DFT results

Formula & Space group & System & Method & Remark & Result \\
\hline
Ru(0001), with a quarter layer of O in hcp hollows (2×2) & - & W atom (in Cl3OW; bonded to O and 3 Cl, and to O and Ru of the surface) of reacted WOCl4 (split into Cl3OW (on O and Ru) and Cl (on Ru)), coverage 0.99 per nm² & RPBE ΔSCF on r2SCAN+rVV10 geometries & its lab check passed, but had no case like this; its calibration, in a metal, may not carry over; other products may be lower; less sure for a transition metal in a compound & W 4f7/2 core-electron binding energy (CEBE) from E$_F$ on a scale anchored to one measured line 32.70 eV \\
beryllium–antimony neutral-atom pair in isolation & - & lowest electronic state found, head-on collision, by centre-of-mass energy & scalar-relativistic Hartree-Fock & not checked against measurements & r$_{min}$ at 1 eV 1.909 Å; r$_{min}$ at 3 eV 1.737 Å; r$_{min}$ at 10 eV 1.440 Å; r$_{min}$ at 30 eV 1.120 Å; r$_{min}$ at 100 eV 0.815 Å; r$_{min}$ at 300 eV 0.589 Å \\
MgO(100) at zero adsorbate coverage & - & reaction Mg* + BCl3(g) → [1 B in Mg's place, with 1 Cl adsorbed]* + MgCl2(g) at a top Mg atom (originally bonded to 5 O), 1.41 nm² cell & HSE06-D3(BJ)//r2SCAN+rVV10 & not checked against measurements & ΔE of the conversion reaction 0.86 eV \\
H$_3$O⁺-assisted cleavage of the Si–N bond of Si(NH$_2$)$_3$-NHSiF$_3$ (a Si3N4 model cluster) by HF in water & - & 3 further explicit waters, etchant at 1 mol/L, its parts already together, associative path & r2SCAN-D4/SMD//B3LYP-D4 & this method missed its lab check & relative Gibbs energy of TS4 (Si-F bond forming, 25 °C, separated reactants = 0) -58.6 kJ/mol; ΔG for forming the fourth intermediate, an adduct, from the isolated reactants at 25 °C -164.6 kJ/mol; G(TS5) − G(separated reactants) at 25 °C for the step with 2 H transfers -89.1 kJ/mol; Gibbs free energy at 25 °C of adduct intermediate Int5 referenced to the infinitely separated reactants -96.2 kJ/mol; relative free energy of TS6 (Si-N scission, 25 °C, isolated reactants = 0) -90.8 kJ/mol; relative free energy of the product complex (PC) at 25 °C, with the sum of the isolated reactants set to zero -187.9 kJ/mol \\
amorphous In-Ga-Zn oxide (In:Ga:Zn = 4:2:3) & - & O atom (bonded to 1 In and 2 Ga at 1.84 to 2.20 Å), defect-free, quenched sample 3 & LAK on r2SCAN geometries & such values missed their lab check; a learned potential made the glass & C_Q (e²qQ/h) of ¹⁷O 4.67 MHz \\
amorphous InGaZnO4 & - & Ga atom (bonded to 4 O; 3.75 Å from the defect) at an O vacancy (charge +2; the missing O was bonded to 2 In, 1 Ga and 1 Zn; nearest metals Zn at 2.5 Å, In at 2.5 Å, Ga at 2.7 Å, In at 2.8 Å and Zn at 3.1 Å) & DFT-r2SCAN & not checked against measurements; a learned potential made the glass; without the cell's charged background, about 0.2 eV higher per unit of positive charge; with the core hole its sign may differ & initial-state gallium 1s core-electron binding energy minus its mean value in the film without defects 0.03 eV; Ga 1s binding energy shift in the initial-state approximation, relative to the same atom without the defect 0.09 eV \\
monoclinic HfO$_2$ & - & Mn in an interstitial position ($\mathrm{Mn_{i}}$), with the pure elements as reservoirs & DFT-HSE06 & a lower state may be missing; a hybrid suits this metal reservoir poorly; not checked against measurements & defect formation energy at mid-gap 0.99 eV; ground-state defect charge for E$_F$ − E$_V$ = E$_g$/2 2 e; charge-state +4 formation energy (E$_F$ at the VB maximum) -6.95 eV; charge-state +3 formation energy (E$_F$ at the VB maximum) -6.83 eV; charge-state +2 formation energy (E$_F$ at the VB maximum) -4.70 eV; charge-state +1 formation energy (E$_F$ at the VB maximum) -0.66 eV \\
lithium–chromium neutral-atom pair in isolation & - & lowest electronic state found, spin-unrestricted & scalar-relativistic r2SCAN & - & ⟨S²⟩(R = 1.3 Å) 8.89; ⟨S²⟩(R = 1.4 Å) 8.89; ⟨S²⟩(R = 1.5 Å) 8.88; ⟨S²⟩(R = 1.6 Å) 8.87; ⟨S²⟩(R = 1.8 Å) 8.86; ⟨S²⟩(R = 2 Å) 8.88 \\
cyclo[C(CH$_3$)(SiCl$_3$)CHCHCHCH]* → cyclo[C(CH$_3$)(SiCl$_2$)CHCHCHCH]* + Cl* on Si-terminated PtSi(011) (b < a < c) & - & - & rev-vdW-DF2 & this method missed its lab check & forward barrier E$_a$,fwd, referenced to the adsorbed reactant 1.29 eV; transition-state energy referenced to the vapour-phase reactant -0.53 eV \\
otherwise hydrogen-terminated Si(110) surface & - & reaction SiH2Cl* + H* → SiH2* + HCl(g) (elimination from an adsorbed fragment; the group's Cl leaves with the other site's H, and its Si atom bonds to that site) at two bonded surface atoms (Si-SiH2Cl and Si-H), 1.25 nm² cell & RPBE//r2SCAN+rVV10 & not checked against measurements & ΔE to the non-interacting products (reaction energy) 2.04 eV; reaction energy with products still adsorbed 2.09 eV; E$_{des}$ of the gaseous product -0.05 eV \\
CaSi$_2$ & R$\bar{3}$m & substitutional Si on the Ca sublattice paired with a single Ca vacancy & DFT-r2SCAN & not checked against measurements; a lower path may exist & pressure derivative of the migration enthalpy, ∂H$_m$/∂p, for jumps within the basal plane 6.0 Å^3; ν* (Vineyard), ⊥ c 12 THz; absolute value of the imaginary vibrational frequency at the transition state for diffusion within the basal plane 2.2 THz \\
Sc-site Cu at the [001] symmetric tilt Σ5 (310) boundary in the L1₂ intermetallic Al$_3$Sc & - & substituting on the most open Sc site, one solute atom per 1.06 nm² & DFT-r2SCAN & not checked against measurements; the solute relaxes over 1 Å off that site & solute segregation energy, referenced to a substitutional site in bulk Al$_3$Sc (negative values favour segregation) -0.43 eV \\
the gas-phase reaction Zr(NMe2)3(SH) → Zr(NMe2)3 + SH & - & - & ωB97M(2)//PBE0-D3(BJ) & not checked against measurements & bond-breaking enthalpy at 298 K 405.7 kJ/mol \\
methylated a-SiO$_2$ (SiOCH model) with 2.8 Si-CH$_3$ and 1.4 OH per nm² & - & reaction O-H* + Ru(acac)3 → O-Ru(acac)2* + Hacac (Ru(acac)3 = tris(acetylacetonato)ruthenium) at a full inhibitor layer of bis(dimethylamino)dimethylsilane (bound by SiMe2(NMe2)2 + H* → SiC4H12N* + C2H7N; 0.7 per nm²), 1.45 nm² cell, gas at 10 Pa & transition-state theory on optB88-vdW//r2SCAN+rVV10 & not checked against measurements; crowded by its periodic images; one patch of a glass that a learned potential made; the slab may have a lower form; with estimated vibrations & log10 of the net rate per site in s⁻¹ at 150 °C, ignoring competing reactions -19.2; log10 of the net rate per site in s⁻¹ at 250 °C, ignoring competing reactions -16.0; log10 of the net rate per site in s⁻¹ at 350 °C, ignoring competing reactions -14.2 \\
otherwise Cl-terminated Ge(001)-(2×1) & - & reaction BH3(g) → BH2* + H* (dissociative adsorption) at the two atoms of one dimer (bare Ge and bare Ge), 2.56 nm² cell & HSE06-D3(BJ)//r2SCAN+rVV10 with a ωB97M-V cluster correction & r2SCAN+rVV10 missed its lab check on barriers; other bonds change too & reverse barrier 0.24 eV \\
bare (110) face of molybdenum & - & reaction TiCl4 → TiCl2* + Cl* + Cl* (in which further bonds part too), 1.12 nm² cell & optB88-vdW//r2SCAN+rVV10 & not checked against measurements; other bonds change too & adsorbed-product state energy with respect to the isolated reactants -3.68 eV \\
the gas-phase dissociation PtHMe3 → PtMe3 + H & - & - & B2GP-PLYP-D3(BJ)//ωB97X-D3(BJ) & not checked against measurements & bond strength (BDE, 0 K) 2.31 eV \\
Mo_Si in δ-Ni$_2$Si(100) (Ni termination, depth 3.1 Å) & - & axes b < a < c & BEEF-vdW on rescaled rev-vdW-DF2 geometries & the same calculation in rev-vdW-DF2 missed its lab check on pure metals; the clean slab may be magnetic & E$_{sub}$ (Mo replacing Si, solid Mo and Si as references) 2.81 eV \\
AlN & P6$_3$mc & ordered alloy formed by replacing 1 out of every 8 Al atoms with Si, wurtzite structure, neutral Al7SiN8 cell of symmetry P3m1, in tension along [0001], other stresses relaxed & DFT-r2SCAN & run without spin, though a magnetic state lies lower at the highest stress & ε$_{trans}$ (⊥ load, ⊥ [2$\bar{1}$$\bar{1}$0]) at ε$_{axial}$ = +1% -0.2 %; ε$_{trans}$ (⊥ load, ⊥ [2$\bar{1}$$\bar{1}$0]) at ε$_{axial}$ = +2.5% -0.6 %; ε$_{trans}$ (⊥ load, ⊥ [2$\bar{1}$$\bar{1}$0]) at ε$_{axial}$ = +5% -1.0 %; ε$_{trans}$ (⊥ load, ⊥ [2$\bar{1}$$\bar{1}$0]) at ε$_{axial}$ = +7.5% -1.4 %; ε$_{trans}$ (⊥ load, ⊥ [2$\bar{1}$$\bar{1}$0]) at ε$_{axial}$ = +10% -1.6 %; ε$_{trans}$ (⊥ load, ⊥ [2$\bar{1}$$\bar{1}$0]) at ε$_{axial}$ = +12.5% -1.8 % \\
cubic BAs & - & Na in an interstitial position ($\mathrm{Na_{i}}$), in the growth that favours it most, with chemical potentials relative to the elements of -1.34 eV for Na & r2SCAN with HSE06 band edges + a hydrogenic model with r2SCAN's band mass & a lower state may be missing; not checked against measurements & charge-state 0 formation energy (E$_F$ at the VB maximum) 6.20 eV \\
reaction Ru(Me-amd)2(CO)2* → Ru(CH3NC(CH3)NCH2)(Me-amd)(CO)2* + H* on Al-terminated RuAl(100) & - & Me-amd: N,N'-dimethylacetamidinate & rev-vdW-DF2 & this method missed its lab check & forward barrier E$_a$,fwd, referenced to the adsorbed reactant 1.59 eV; transition-state energy referenced to the vapour-phase reactant -0.60 eV \\
InAs (space group F-43m) doped with 2.8×10²⁰ cm⁻³ Te occupying 1.56% of the As sublattice & - & periodic array of neutral dopants, at the undoped r2SCAN+rVV10 lattice, no spin-orbit coupling & LAK on r2SCAN geometries & the same calculation in HSE06 missed its lab check & optical bandgap increase with E$_F$ raised rigidly in the undoped host bands to give the same electron count 1.153 eV; electron effective mass from the plasma frequency (undoped host, rigid bands, same n) 0.242 m0; rigid-band unscreened plasma energy of the pristine host at equal electron density 1.26 eV \\
reaction PdF$_3$(g) + e⁻ → PdF$_2$⁺(g) + F(g) + 2e⁻ & - & - & CCSD(T)//ωB97X-D3(BJ) & not checked against measurements; a ground state's spin is unsure & minimum energy thermochemically required for the reaction at 0 K 13.45 eV \\
La–La pair (neutral atoms, isolated) & - & lowest electronic state found, spin-unrestricted & scalar-relativistic r2SCAN & - & net number of unpaired spins at a separation of 1.5 Å 4; net number of unpaired spins at a separation of 1.6 Å 4; net number of unpaired spins at a separation of 1.8 Å 4; net number of unpaired spins at a separation of 2 Å 4; net number of unpaired spins at a separation of 2.6 Å 6 \\
surface step IrCl(CO)$_3$* + Zn* → Ir(CO)$_3$* + ZnCl* on the (111) face of iridium & - & - & harmonic transition-state theory on RPBE//rev-vdW-DF2 & - & log10 of the reverse reaction rate per site in s⁻¹ at unit coverages and 300 °C 2.4 \\
Ni$_3$Te$_2$ & P2$_1$/m & r2SCAN structure, axes b < a < c & LAK + Boltzmann transport with a constant relaxation time & the same calculation in r2SCAN missed its lab check on Hall coefficients for a constant mean free path; a component's sign depends on the scattering that is assumed & direction-averaged ordinary low-field Hall coefficient R$_H$ at 295 K (negative for electrons) 1.88 ×10⁻¹⁰ m³/C \\
OH-covered Cu$_2$O(100) (5.6 bridging OH per nm²), a model for native Cu oxide & - & reaction O-H* + Ru(tmm)(CO)3 → O-Ru(CO)3(tmm·H)* (Ru(tmm)(CO)3 = tricarbonyl(trimethylenemethane)ruthenium) at a full inhibitor layer of 3-hexyne (bound by hexyne + H* → C6H11*; 2.8 per nm²), less one molecule per cell,, 1.43 nm² cell, gas at 10 Pa & transition-state theory on rev-vdW-DF2//r2SCAN+rVV10 & not checked against measurements; with estimated vibrations & activation energy of the reaction from the adsorbed state, from the local Arrhenius slope at 250 °C 1.61 eV; lg(k/s⁻¹) for the reaction starting from the adsorbed state, 250 °C -2.6; lg(k$_{rev}$/s⁻¹), T = 250 °C 6.5; log₁₀ of the forward reaction rate per surface site (s⁻¹) at 250 °C, back reaction ignored -10.7 \\
adsorbate-free Cu(111) paired with AlN(0001) bearing one NH$_2$ or NH$_3$ on each surface Al atom in a 3:1 ratio & - & initial uptake of (cyclopentadienyl)tris(dimethylamido)hafnium with no inhibitor, precursor at 10 Pa & transition-state theory on rev-vdW-DF2//r2SCAN+rVV10 (no better than guessing on published processes) & this method missed its lab check on sticking probabilities; first steps on ideal surfaces, not a film's selectivity; this approach missed its lab check on selectivity; uptake on AlN may be too high; uptake on Cu(111) may be too high & base-10 logarithm of the uptake rate on Cu(111) relative to AlN at 150 °C 24.7; base-10 logarithm of the uptake rate on Cu(111) relative to AlN at 250 °C 20.3; base-10 logarithm of the uptake rate on Cu(111) relative to AlN at 350 °C 17.4 \\
wurtzite AlN with Zn on 4.17% of the cation sites and Ti on 4.17% of the cation sites & - & stress-free, one quasi-random Al44Zn2Ti2N48 cell & DFT (LDA) & the same calculation in r2SCAN+rVV10 missed its lab check & thickness coupling coefficient kt² 8.2 % \\
InP (001) (2x4 mixed-dimer reconstruction, otherwise clean) & - & reaction H2(g) + CH3* → H* + CH4(g) (exchange with a surface group; the molecule's H atom bonds to the surface group's C atom, and the rest of the molecule stays on the surface) at a surface In atom, a neighbouring P bears H, 2.77 nm² cell & r2SCAN+rVV10 & - & Bader charge of reacting In (TS) 0.57 e; Bader charge of reacting C (TS) -0.39 e \\
elementary step SiH$_3$* → SiH$_2$* + H* on the Si-terminated (210) surface of TiSi (cell with b < c < a) & - & - & harmonic transition-state theory on r2SCAN+rVV10//rev-vdW-DF2 & the same calculation in rev-vdW-DF2 missed its lab check on barriers & log10 of the forward rate constant in s⁻¹ at 200 °C 10.8; log10 of the forward rate constant in s⁻¹ at 300 °C 11.2; log10 of the forward rate constant in s⁻¹ at 400 °C 11.6; log10 of the reverse reaction rate per site in s⁻¹ at unit coverages and 300 °C 11.9 \\
Si2N2O & Cmc21 & interstitial H, net spin 0 μB at charge +1 and 1 μB at charge 0 & DFT-HSE06 & a lower electronic state was found; one charge is never the lowest (negative U); the carrier changes its orbital on the way; one vibration describes it poorly; from an extrapolated curve; such barriers missed their lab check, and real ones can be far lower & classical barrier for electron capture at charge state +1 (configuration-coordinate diagram) 0.17 eV; Marcus barrier height for electron trapping at the defect with charge +1 0.20 eV; Marcus activation energy for hole capture by the defect in charge state 0 0.01 eV \\